r²SCAN gives MgZnO2(Pmc21):F_O 6.25%, 2.6×10²¹ cm⁻³ (ordered alloy, periodic array of neutral dopants, site beside 2 Mg and 2 Zn, at the undoped r2SCAN lattice, site symmetry m, no spin-orbit coupling) (remark: not checked against measurements; another form is close in energy, and other methods may prefer it) a dopant-induced energy shift of the lowest-lying state split from the valence-band edge of -0.483 eV, a VBM spectral weight (lowest split component) of 9 %, a doping-induced shift of the second-lowest sublevel of the split valence band edge of -0.073 eV and a VBM spectral weight (second split component from the bottom) of 77 %.
rev-vdW-DF2 gives the reaction SiH2I2* → SiHI2* + H* on Si-terminated tetragonal WSi2(112) precovered with 4.8 CH3 per nm² (slab cell with a surface area of 1.24 nm²) (remark: not checked against measurements; the surface itself rearranges; the layer rearranges into a higher form than its reference, and a lower one may exist) a ΔE_rxn (species adsorbed separately) of -0.23 eV.
harmonic transition-state theory on optB88-vdW//rev-vdW-DF2 gives the reaction Co(tmeda)Cl2* → CoCl2* + tmeda* on Si-terminated CoSi2(111) precovered with 5.4 CH3 per nm² (1.49 nm² cell, tmeda: tetramethylethylenediamine) (remark: the same calculation in rev-vdW-DF2 missed its lab check on clean surfaces' barriers; the surface itself rearranges; DFT didn't follow the whole path; may be too fast, as any rise to the separated fragments isn't counted) a log10(kf/s⁻¹) at 200 °C of 1.4, a log10(kf/s⁻¹) at 300 °C of 3.3 and a log10(kf/s⁻¹) at 400 °C of 4.7.
RPBE//rev-vdW-DF2 predicts that the reaction Ru(tmm)(CO)* → Ru(tmm)* + CO* on Al/Ru-terminated RuAl(110) (tmm: trimethylenemethane) (remark: this method puts whole depositions too far uphill) has a ΔE_rxn (species adsorbed separately) of -0.26 eV.
DD-PBE0 on HSE06 geometries gives a Pd-on-Ti substitution in rutile (TiO2) (charge +1, spin 1/2, about C1 symmetry, nucleus: O with 1 Pd at 1.94 Å and 2 Ti at 2.16 to 2.19 Å, with the most spin) (remark: a lower, rearranged state exists) a ¹⁷O A_iso of -38.0 MHz, an anisotropic part b of the ¹⁷O hyperfine interaction (A∥ = a_iso + 2b) of -106 MHz, an oxygen-17 quadrupole coupling constant (QCC) of -8.08 MHz and an integrated spin magnetization in the atom's Voronoi volume of 0.709 electrons.
r²SCAN+rVV10//rev-vdW-DF2 gives Si2Cl6 adsorbed on Si-terminated tetragonal MoSi2(112) precovered with 8.1 CO per nm² (1.24 nm² cell) (remark: the same calculation in rev-vdW-DF2 missed its lab check on clean surfaces; the surface itself rearranges; the layer rearranges into a lower form than its reference; an adsorbed state may be short-lived; the layer has a lower arrangement that the search missed; may include a further rebuilding of the surface) a binding energy to the surface (negative if bound) of -0.56 eV and an adsorption energy penalty vs. the clean surface (positive = weaker binding) of 0.04 eV.
RPBE gives chlorine grain boundary diffusion in fcc copper at the Σ9 (114)[1-10] symmetric tilt GB (remark: the same calculation in r2SCAN missed its lab check; may depend on the cell's width) an activation energy in the easiest direction minus the bulk value of -0.31 eV and a lowest grain-boundary diffusion activation energy relative to bulk, including the segregation energy of -0.80 eV.
RPBE predicts that an unsaturated bond on a Ga atom bonded to three N atoms, close to the interface of SiO2 on the polar faces of Al0.25Ga0.75N (0.6 Å into the Al0.25Ga0.75N from interface 1, the metal face, (0001), of Al0.25Ga0.75N against SiO2, total charge 0, reaction: among the atoms of Ga• + H2O, a step that breaks Ga-O and O-H and forms Al-O, Ga-H, Ga-O and Ga-O) (remark: one path at one site in one model; a more direct path may be much lower; may include a change elsewhere in the stack; the products have a lower arrangement; not checked against measurements) has a backward barrier of 0.04 eV.
TASK gives Ga on Si's site near the interface of SiO2 on the polar faces of GaN (1.3 Å into the amorphous SiO2 from interface 2, the N face, (000-1), of GaN against SiO2, at a site bonded to 1 N + 3 O) (remark: one site in one model; involves a charge at which the stack's own anions bond to each other; the same calculation in HSE06 missed its lab check) a trap energy ET − EV for the +1/-1 transition, with respect to the GaN valence band of 0.45 eV.
PBEsol ΔSCF on r²SCAN geometries gives a pair made of a Si-on-B substitution and a Mg-on-B substitution in c-BN (charge 0, atom: Mg with 4 N at 1.80 to 1.85 Å, part of the defect) (remark: such values missed their lab check, which had only other elements; the frozen core may make Mg's shifts 10 to 20% too large) a Mg 2p XPS chemical shift vs. Mg on the B site (q = -1) of 0.82 eV.
r²SCAN gives an In atom (bonded to 5 O and 1 H; to 5 O without the defect; 2.23 Å from the defect) at interstitial H (charge -1; as H on metal; nearest metals Zn at 1.6 Å, In at 2.2 Å, Zn at 2.6 Å, Ga at 2.7 Å and Ga at 3.1 Å) in In-Ga-Zn oxide (amorphous, 1:3:6 metal atomic ratio) (remark: not checked against measurements; a learned potential made the glass; usually not the lowest form at this charge; includes a lasting rearrangement of the glass; without the cell's charged background, about 0.2 eV higher per unit of positive charge; with the core hole its sign may differ) a ΔEB(In 1s, initial state) with respect to the pristine-film In average of 0.06 eV and an initial-state In 1s core-level shift (CLS) from the same atom's binding energy in the pristine structure of 0.10 eV.
r²SCAN gives an Au-on-Al substitution in monoclinic Al7BN8 in Cm (ordered alloy, Wyckoff position 4b, coordinated by 4 N at an average distance of 1.90 Å) a closest gold–nitrogen distance, charge state -1 of 2.10 Å, a displacement of Au from the lattice site in charge state -1 of 0.44 Å, a closest gold–nitrogen distance, charge state -2 of 2.11 Å and a displacement of Au from the lattice site in charge state -2 of 0.54 Å.
HSE06 (partly with r²SCAN force constants) + T-matrix and Boltzmann transport gives a W-on-In substitution in rhombohedral ZnInGaO4 in R3m (ordered model, q = +2, 1 unpaired electron(s), no phonon–free-carrier scattering, 1×10²⁰ cm⁻³ defects, direction-averaged) (remark: the same calculation in r2SCAN missed its lab check on dopants that give free carriers; the defect's scattering is probably a little low; leaves out scattering by the defect's spin or reorientation; the change in the bonds probably reaches beyond the atoms calculated; the real, disordered material conducts heat much less well) a lattice thermal conductivity (LTC) at T = 200 K of 30.1 W m-1 K-1, a lattice thermal conductivity (LTC) at T = 400 K of 14.1 W m-1 K-1 and a lattice thermal conductivity (LTC) at T = 600 K of 9.35 W m-1 K-1.
PBEsol ΔSCF on r²SCAN+rVV10 geometries gives a Cl atom (bonded to Hf) of intact adsorbed HfCl4 on (0001)-oriented wurtzite-phase ZnO, surface-hydroxylated to 5.6 bridging OH groups/nm² (adsorbed at a surface density of 0.92 × 10¹⁴ per cm²) (remark: not checked against measurements; the slab has an unscreened polarization field; a bond of the surface opens) a Cl 2p3/2 core-electron binding energy shift (ΔCEBE) relative to Cl bound to Hf in an isolated HfCl4 molecule of -3.58 eV.
HSE06 on r²SCAN+rVV10 geometries predicts that antipolar orthorhombic (Pbca) Hf0.5Zr0.5O2 co-doped with 6.25 cat.% Y and 6.25 cat.% Ta (lattice-matched to the polar phase's (001) plane under +2% biaxial strain, own minimum-energy orientation, cation disorder from a single Hf14Zr14Y2Ta2O64 SQS) (remark: not checked against measurements) has a ΔE vs. polar Pca21 film of -9.7 meV per formula unit.
r²SCAN with HSE06 band edges gives an Er-on-Zn substitution in zinc-blende ZnSe in F-43m (each chemical potential set to the energy per atom of the pure element) (remark: the guest's 4f shell is frozen; not checked against measurements) a defect formation energy with EF halfway between the VBM and CBM of -1.81 eV and a ground-state defect charge for EF − EV = Eg/2 of 1 e.
r²SCAN predicts that a freestanding 2.96-nm-thick (110)-oriented thin film of cubic Rh in Fm-3m (thickness of 22 atomic planes) (remark: magnetic here, unlike the bulk, perhaps spuriously) has a geometry-optimised interlayer separation (layers 1 and 2 from the top) of 1.198 Å, a geometry-optimised interlayer separation (layers 2 and 3 from the top) of 1.394 Å and a geometry-optimised interlayer separation (layers 3 and 4 from the top) of 1.351 Å.
ωB97M-V/SMD//B3LYP-D4 gives HF2⁻-induced splitting of Ga(NH2)2(NH3)-NHGa(NH2)2(NH3) (GaN model cluster) at its Ga–N bond under aqueous conditions (3 extra explicit H2O, [etchant] = 1 M, incoming ligand coordinates to the metal first) (remark: this method missed its lab check; includes the metal's uptake of water; the metal may hold too few waters; forms with a further bridge, which can be much lower, were left out) a relative electronic energy of the pre-reactive complex (separated reactants set to zero) of -223.4 kJ mol⁻¹, an electronic energy of the first transition state (Ga-F bond formation) relative to the separated reactants of -183.3 kJ mol⁻¹, an electronic energy of the intermediate (bond intact, new non-water ligand on the metal) relative to separated reactants of -199.3 kJ mol⁻¹, a ΔE(TS2, Ga–N cleavage) relative to separated reactants of -161.7 kJ mol⁻¹ and an electronic energy of the product complex relative to the isolated reactants of -203.8 kJ mol⁻¹.
HISS gives O_i point defect near the interface of a-HfO2 on a-InGa3Zn2O8 (0.4 Å into the amorphous InGa3Zn2O8 from interface 2, bonded to 1 Ga + 1 Hf + 1 O at charge 0, bonded to 1 Ga + 2 Hf + 1 Zn at charge -2, Fermi level at the VBM of amorphous InGa3Zn2O8, against O2 molecules) (remark: one site in one model; not checked against measurements) a formation energy (q = 0) of 0.51 eV, a formation energy (q = -1) of 3.41 eV and a formation energy (q = -2) of 5.51 eV.
HSE06-D3(BJ)//r²SCAN+rVV10 with a ωB97M-V cluster correction gives the etch step (*O)3SiCl + HF(g) + NH3(g) → (*O)2SiClF + *OH + NH3(g) (HF breaking the Si-O back bond, with NH3 as the proton's relay) on α-cristobalite SiO2(101) with 4.9 Cl per nm² (1.63 nm² cell) (remark: r2SCAN+rVV10 missed its lab check on barriers) an E_act (adsorbed reactants → TS) of 0.73 eV, a transition-state energy minus the sum of the isolated reactant energies of -0.14 eV and an E(TS) − E(adsorbed products) of 0.26 eV.
BEEF-vdW on rescaled rev-vdW-DF2 geometries gives subsurface C migration toward the (100) surface of W (1.2 carbon atoms per square nanometer, reaching the best surface site from the best buried site no deeper than 2.15 Å) (remark: the same calculation in rev-vdW-DF2 missed its lab check) an Ea (overall, without ZPE) of 0.65 eV.
HSE06 on r²SCAN geometries gives an O atom (bonded to 3 Ga; 3.99 Å from the defect) at an O vacancy holding one H (charge -1; as H on metal; the missing O was bonded to 3 Ga; nearest metals Ga at 1.6 Å, Ga at 1.9 Å, Ga at 2.1 Å, Ga at 3.2 Å and Ga at 3.4 Å) in amorphous Ga2O3 (remark: such values missed their lab check; a learned potential made the glass; metals trap two of the electrons) a ¹⁷O quadrupole coupling constant (C_Q) of 4.46 MHz.
LAK on r²SCAN geometries predicts that a Zn atom (bonded to 4 O; 2.46 Å from the defect) at an O vacancy holding one H (charge -1; as H on metal; the missing O was bonded to 1 Ga and 2 Zn; nearest metals Zn at 1.4 Å, Ga at 1.8 Å, Zn at 2.0 Å, Zn at 3.4 Å and In at 3.6 Å) in In-Ga-Zn oxide (amorphous, 1:1:4 metal atomic ratio) (remark: such values missed their lab check; a learned potential made the glass; it may ionize in a larger cell; metals trap two of the electrons, and in HSE06 such forms are almost never as stable as charge +1) has a zinc-67 quadrupolar coupling C_Q of -14.7 MHz.
r²SCAN predicts that Li on Zn's site in Zn2SnO4 in P4122 (on the 4a site with 6 O neighbours at a mean 2.12 Å) has an unpaired-spin count for q = +1 of 0.0, an unpaired-spin count for q = 0 of 1 and an unpaired-spin count for q = -1 of 0.0.
LAK on r²SCAN geometries predicts that an O atom (bonded to 1 In and 3 Zn; to 1 In and 4 Zn without the defect; 3.05 Å from the defect) at interstitial H (charge -1; as H on metal; nearest metals Zn at 1.6 Å, Zn at 1.8 Å, Zn at 2.2 Å, Zn at 3.3 Å and Zn at 3.3 Å) in amorphous InZnO_x (In/Zn = 1/5) (remark: such values missed their lab check; a learned potential made the glass; usually not the lowest form at this charge; includes a lasting rearrangement of the glass; the sign means little, as η is near 1) has a ¹⁷O quadrupole coupling constant (C_Q) of 1.57 MHz.
r²SCAN+rVV10//rev-vdW-DF2 predicts that the CHCHCH adsorbate on Ir(100) (remark: the same calculation in rev-vdW-DF2 missed its lab check) has a ΔE_form (ref. CH4(g) and H2(g)) of 1.72 eV.
harmonic transition-state theory on RPBE//rev-vdW-DF2 predicts that the reaction PtCl2(CO)2* → PtCl(CO)2* + Cl* on Si-terminated PtSi(011) (axes b < a < c) precovered with 15.8 Si per nm² (1.58 nm² cell) (remark: the surface itself rearranges; an adsorbed state may be short-lived; the barrier may be too high, as the path starts above the reactants' lowest state; the saddle has no imaginary mode on a rigid slab; the search may have missed a lower arrangement of the layer; the saddle is mainly another motion than the bond's breaking; may be too fast, as any rise to the separated fragments isn't counted) has a log10(kf/s⁻¹) at 200 °C of 10.6, a log10(kf/s⁻¹) at 300 °C of 11.1 and a log10(kf/s⁻¹) at 400 °C of 11.5.
r²SCAN ΔSCF predicts that a Ti atom (bonded to 3 N at 2.07 to 2.13 Å, 1 O at 2.16 Å and 1 Hf at 3.43 Å; 2.0 Å from the defect's centre; in the electrode's outer plane that the polarization points away from) at an O vacancy (1.4 Å outside the electrode's outer plane that the polarization points away from) in a stack of orthorhombic-phase Hf0.5Zr0.5O2 with TiN(111) top and bottom electrodes (remark: atoms' shifts narrowly missed their lab check; one small model of the interface; the stack's own moments are left out) has a Ti 2p3/2 XPS peak position in binding energy (EF = 0, calibrated to one measured peak) of 454.74 eV and a ΔEB(Ti 2p) relative to the electrode-interior average without the defect of -0.37 eV.
HSE predicts that Sc on Hf's site next to Si on Hf's site in monoclinic HfO2 in P21/c (charge -2, spin 1/2, about C1 symmetry, nucleus: Si with 3 O at 1.66 to 1.68 Å, part of the defect and with the most spin) has an integrated spin magnetization in the atom's Voronoi volume of 0.613 electrons, an integrated s spin density inside the atomic PAW sphere of 0.174 electrons, a PAW-sphere p spin population of the atom of 0.177 electrons and an integrated d spin density inside the atomic PAW sphere of 0.008 electrons.
r²SCAN+rVV10 predicts that Gd:ZrO2 in the antipolar Pbca phase, 12.5 cation% Gd, with compensating V_O on 3.12% of O sites (lattice-matched to the polar phase's (111) plane under +2% biaxial strain, own minimum-energy orientation, cation disorder from a single Zr28Gd4O62 SQS) has a V/N_cation of 35.37 Å^3 and a mean in-plane stress (tensile positive) of 5.6 GPa.
r²SCAN+rVV10//rev-vdW-DF2 predicts that AlH3(N(CH3)3) adsorbed on Al-terminated θ-CuAl2(001) precovered with 2.2 Me-amd per nm² (1.83 nm² cell, Me-amd: N,N'-dimethylacetamidinate) (remark: the same calculation in rev-vdW-DF2 missed its lab check on clean surfaces; the layer has a lower arrangement that the search missed) has a binding energy to the surface (negative if bound) of -1.28 eV.
r²SCAN with a full core hole predicts that an O atom (of a hydroxyl; neighbours Ga at 1.97 Å (which has 5 O), Ga at 1.99 Å (6 O); H at 0.970 Å; 0.97 Å from the defect) at interstitial H (charge +1; as a hydroxyl; nearest metals Ga at 2.5 Å, Ga at 2.5 Å, Ga at 2.7 Å, Ga at 3.3 Å and Ga at 3.5 Å) in amorphous InGaO_x (In/Ga = 1/2) (broadened by 1 eV, energy scale aligned to the experimental peak of ZnO) (remark: such values missed their lab check; a learned potential made the glass) has an O K-edge onset energy (σ = 0.25 Mb) of 534.18 eV, a center of mass of the O K-edge XAS spectrum between 528 and 548 eV of 539.62 eV, a position of the 1st of 2 absorption peaks at the O K edge of 536.2 eV and an energy position of oxygen K-edge XANES peak 2 of 2 of 541.0 eV.